Computed values

reaction Ni(EtCp)2* → Ni(cyclo[C(CHCH3)CHCHCHCH])(EtCp)* + H* on Ni/Si-terminated NiSi(111) precovered with 3.9 I per nm², lateral cell area: 1.54 nm²; harmonic transition-state theory on optB88-vdW//rev-vdW-DF2 (remark: the same calculation in rev-vdW-DF2 missed its lab check on clean surfaces' barriers; the layer rearranges into a higher form than its reference, and a lower one may exist; may be too fast, as any rise to the separated fragments isn't counted); log₁₀ of the forward rate constant k_f (s⁻¹) at 200 °C 4.4; log₁₀ of the forward rate constant k_f (s⁻¹) at 300 °C 5.9; log₁₀ of the forward rate constant k_f (s⁻¹) at 400 °C 7.0
zinc-blende GaSb [F-43m], vacancy of Ga, net spin 1 μB at charge -2 and 0 μB at charge -3; HSE06 hybrid DFT (remark: such values missed their lab check); reorganisation energy λ for q = -2, starting at the q = -3 equilibrium geometry 0.06 eV; Huang–Rhys factor S for relaxation in charge state -2 from the geometry of charge state -3 6.3; effective phonon frequency ħΩ for charge state -2 in the -2/-3 configuration coordinate diagram 9 meV; reorganisation energy λ for q = -3, starting at the q = -2 equilibrium geometry 0.08 eV; Huang–Rhys factor S for relaxation in charge state -3 from the geometry of charge state -2 7.8; effective phonon frequency ħΩ for charge state -3 in the -2/-3 configuration coordinate diagram 10 meV
antipolar orthorhombic Pbca Hf0.5Zr0.5O2 with a tin cation fraction of 6.25%, in-plane lattice fixed to the polar phase's (111) plane at 0% biaxial strain, most stable orientation of this phase, one Hf15Zr15Sn2O64 special quasirandom structure; r²SCAN+rVV10 (remark: not checked against measurements); pseudocubic lattice parameter, shortest axis 5.020 Å; intermediate pseudocubic lattice constant 5.067 Å; longest pseudocubic lattice parameter 5.243 Å
non-crystalline In–Ga–Zn oxide with [In]:[Ga]:[Zn] = 1:3:6, O atom (bonded to 2 Ga and 1 Zn; 2.55 Å from the defect) at an O vacancy (charge 0; the missing O was bonded to 1 Ga and 2 Zn; nearest metals Zn at 1.3 Å, Ga at 1.6 Å, Ga at 2.8 Å, Zn at 2.9 Å and Zn at 3.4 Å); LAK on r²SCAN geometries (remark: such values missed their lab check; a learned potential made the glass); ¹⁷O quadrupolar coupling constant C_Q 4.49 MHz
low quartz (silica), nearest-neighbor S_O–Cu_i pair, charge state 0, total spin 1/2, approximate point group C1; PBEsol on HSE06 geometries (remark: this charge is never the stable one); total copper spin population 0.32 electrons; total oxygen spin population 0.26 electrons; total sulfur spin population 0.23 electrons; total silicon spin population 0.20 electrons
polar orthorhombic (Pca21) ZrO2 with Sc on 12.5% of the cation sites and Mo on 6.25% of the cation sites, stress-free, one quasi-random Zr26Sc4Mo2O64 cell, uniform polarization reversal with oxygen crossing the cation planes, through Pbcm; r²SCAN+rVV10; transition-state cell volume normalized per cation site 32.75 Å3; computed bandgap (at the transition state) 1.6 eV
a-SiO2 on a-InGaZnO4 (model 2), O atom (bonded to 2 Ga at 1.84 to 1.86 Å and 1 Zn at 2.06 Å; 2.6 Å from the defect's centre; 3.3 Å into the amorphous InGaZnO4 from the interface) at an O vacancy with 2 N in place of 2 O beside it (charge +5; spin moment 1 μB; 4.0 Å into the amorphous InGaZnO4 from the interface) in a stack; r²SCAN ΔSCF on HSE06 geometries (remark: atoms' shifts narrowly missed their lab check; one small model of the interface; the mean of any spin-split line; includes a wider rearrangement of the stack; an unsure alignment; atoms move off their sites; the defect has rebonded away from its first site); O 1s CLS vs. mean BE inside defect-free a-InGaZnO4 1.38 eV
tantalum disilicide [P6_222], nitrogen trapped by the tantalum vacancy, N coordinated by 4 Si; r2SCAN meta-GGA; N Bader charge -2.33 e; Bader atomic volume of nitrogen 12.9 Å3
single Ga interstitial in amorphous SiO2 containing one OH group for every six Si atoms, +1 charge state, Fermi level at the middle of the gap, averaged over supercells using the most stable site in each; r2SCAN meta-GGA (remark: not checked against measurements; the glass is a bond-switching model); insertion energy relative to bulk Ga 0.57 eV; formation energy with μ_Ga set to the energy of an isolated Ga atom -2.27 eV
aqueous-phase Si–F hydrolysis of Si(OH)3-F by H2O, associative reaction in pure water with 6 more waters included explicitly, alternative to the lowest route found; ωB97M-V/C-PCM//B3LYP-D4 (remark: this method missed its lab check); Gibbs free energy barrier at 25 °C (largest rise from the reactants or any preceding minimum) 83.9 kJ mol⁻¹
underdense amorphous InGaZnO4 of density 5.24 g/cm³, Zn atom (bonded to 4 O; 3.79 Å from the defect) at an O vacancy with one H 3.7 Å away (charge -1; as H on metal; the missing O was bonded to 1 In and 2 Zn; the metals nearest to the vacant site are In at 1.7 Å, Zn at 1.8 Å, Zn at 1.9 Å, Zn at 2.5 Å and Zn at 3.2 Å); LAK on r²SCAN geometries (remark: such values missed their lab check; a learned potential made the glass; metals trap two of the electrons, and in HSE06 such forms are almost never as stable as charge +1); ⁶⁷Zn quadrupole coupling C_Q (eQV_zz/h) -28.6 MHz
amorphous In-Zn oxide (In:Zn = 2:1), O atom (bonded to 3 In; to 3 In and 1 Zn without the defect; 3.07 Å from the defect) at an O vacancy holding two H (charge 0; as two H on metals; the missing O was bonded to 2 In and 2 Zn; nearest metals Zn at 2.1 Å, In at 2.3 Å, In at 2.5 Å, In at 3.0 Å and Zn at 3.3 Å); r2SCAN meta-GGA (remark: such values missed their lab check; a learned potential made the glass; includes a lasting rearrangement of the glass); ¹⁷O quadrupolar coupling constant C_Q 5.22 MHz; asymmetry η_Q of the quadrupole coupling tensor 0.43
In2O3(111) (bixbyite, hydroxylated, bridging OH: 3.4 nm⁻²), surface O atom (bonded to In, and to Si of the adsorbate; accepting an H bond from O; 0.6 Å above the adsorbate-free surface's top heavy atom) beside reacted SiMe3Cl (split into C3H9Si (on O) and Cl (on In)), coverage 0.56 × 10¹⁴ cm⁻²; r²SCAN ΔSCF on r²SCAN+rVV10 geometries (remark: its lab check passed, but had no case like this; other products may be lower); BE(O 1s) relative to E_vac of the surface prior to adsorption (single-line experimental calibration) 534.11 eV; O 1s CLS relative to the substrate component 0.24 eV; ΔBE_initial(O 1s) vs. substrate peak -0.65 eV; final-state contribution to the O 1s core-level shift relative to the substrate peak 0.89 eV
aluminum fluoride, F recoil, 176-atom α-AlF3 supercell at 0 K, 2-fold Al-coordinated recoil atom, v ∥ [0.86 0.14 -1 0.32], 29° to the nearest bond, b = 0.9 Å for the Al atom 1.6 Å ahead, one trajectory, T_recoil = 29.7 eV; r²SCAN molecular dynamics; elapsed time t at peak PE 63.5 fs; recoil atom displacement at peak potential energy 3.69 Å; d_min(Al–Al) reached in the cell 2.85 Å; d_min(Al–F) reached in the cell 1.22 Å; d_min(F–F) reached in the cell 1.58 Å
the reaction Mo((CH3)3CN)2(NH)* → Mo((CH3)3CNH)((CH3)3CN)N* on Mo/N-terminated β-Mo2N(001); RPBE//rev-vdW-DF2 (remark: this method puts whole depositions too far uphill); surface reaction energy ΔE, each adsorbate in its own cell 0.00 eV
Mg3Pt [P6_3cm], relaxed using the r2SCAN functional; r²SCAN+SOC; Fermi velocity averaged over the Fermi surface 6.34 ×10⁵ m/s
reaction [Ge(C3H2O4)(OH)3(H2O)]⁻(aq) + C3H4O4(aq) ⇌ [Ge(C3H2O4)2(OH)(H2O)]⁻(aq) + 2 H2O, ligand, in any protonation state: malonate; ωB97M-V/C-PCM//B3LYP-D4 with no outer waters (remark: not checked against measurements, and ωB97M-V/SMD's mean absolute error on binding constants is 9.3 log units); log_10 K (25 °C) 5.8
BeO (wurtzite, P6_3mc), stress-free, lowest unconstrained path found for polarization reversal in 48 formula units; HSE06 on r²SCAN+rVV10 geometries; computed bandgap (at the transition state) 9.1 eV
cristobalite-like germanium diselenide [I-42d], Ag_i; DD-RSH-CAM (remark: a lower state may be missing; less sure for a partly filled d or f shell; this method missed its lab check); trap level E_t − E_v (+/-) 2.25 eV; trap depth E_c − E_t (+/-) 0.60 eV
aluminum [Fm-3m], atomic nitrogen adsorbed on the (111) surface, unreconstructed stepped (332) surface with 13.1 Å wide terraces separated by close-packed, {111}-microfaceted B steps, one N every 8.5 Å along the step direction; DFT (PBEsol) (remark: the same calculation in r2SCAN+rVV10 missed its lab check); step binding energy (most stable step site vs. most stable terrace site, positive if the step is favored) 0.15 eV; change in step formation energy per unit length when N moves from a terrace site to a step site -18 meV/Å; dilute-limit Boltzmann estimate of log10(best step site occupancy/best terrace site occupancy) at 25 °C 2.5; dilute-limit Boltzmann estimate of log10(best step site occupancy/best terrace site occupancy) at 200 °C 1.6; dilute-limit Boltzmann estimate of log10(best step site occupancy/best terrace site occupancy) at 400 °C 1.1
near-interfacial O_i defect in an a-Al2O3/a-InGaZn4O7 stack, 0.1 Å into the amorphous Al2O3 from interface 1, bonded to 2 O in charge +2 and to 2 Al + 3 Zn in charge -2, E_F at the VBM of amorphous InGaZn4O7, vs. O2 molecules; HISS (remark: one site in one model; includes a wider rearrangement of the stack; the defect moves or rebonds away from this site; not converged with the cell's size; not checked against measurements); E^f (q = -2) 4.70 eV
SiH2(NHtBu)2 adsorbed on fluorinated rutile SnO2(110), with 4.7 terminal F and 4.7 bridging F per nm², molecular adsorbate, areal density 0.58 nm⁻²; r²SCAN+rVV10 (remark: the gap nearly closes, so it's sensitive to the cell and method; at best metastable, as a reacted form is lower in r2SCAN+rVV10); net atoms-in-molecules (Bader) charge on the adsorbate 0.86 e; ΔE_vac on adsorption -2.35 eV; magnitude of the net Hirshfeld spin moment on the adsorbate 0.84 μ_B
MgO [Fm-3m], B on Mg's site next to Sc on Mg's site, charge -1, spin 1/2, about Cs symmetry, nucleus: O with 5 Mg at 2.05 to 2.21 Å and 1 Sc at 2.13 Å, 2.96 Å from the atom with the most spin; PBEsol on HSE06 geometries; ¹⁷O isotropic hyperfine coupling constant -8.83 MHz; A_dip(¹⁷O) (A∥ = A_iso + 2A_dip) -4.47 MHz; ¹⁷O quadrupole coupling constant -1.20 MHz; site spin magnetisation (Voronoi-cell integration) 0.033 electrons
hydrogen transfer to the surface (Ti(CH3)Cl3* → Ti(CH2)Cl3* + H*) on Si-terminated C54-TiSi2(111) with an initial Ti adatom density of 17.6 nm⁻², lateral cell area: 1.36 nm²; optB88-vdW//rev-vdW-DF2 (remark: the same calculation in rev-vdW-DF2 missed its lab check on clean surfaces' barriers; the program warned about an electronic state); energy of the activated complex relative to the reactant in the gas phase -5.06 eV